Within r2SCAN with HSE06 band edges, the point defect V(O) in Al₂GeO₅ [Pnnm] (4g site at (0.07, 0.14, 0)) (remark: further charges may be stable; The perfect crystal gains by a distortion that a defect or a carrier set off in another calculation, so it is probably unstable at 0 K, and these numbers are for the undistorted form) is found to have a luminescence band width at 300 K for capture of an electron by the defect with charge +1 of 0.81 eV. the Rb₂UO₂Cl₄·2H₂O(11̄0) surface [P1̄] (O termination above H, from the bulk band edges) was studied in r²SCAN, where its E_vac − E_CBM equals 4.58 eV.